Simulation summary

Crystal  System  Theory  Remark  Shortest nonbonded distance from adsorbate O to surface Au [Å]  Largest change in O-O bond length on adsorption [Å]
O₂ adsorbed on the bare (111) facet of Au  molecularly adsorbed at 0.86 per nm²  r²SCAN+rVV10  the real surface's reconstruction is left out  3.17  0.003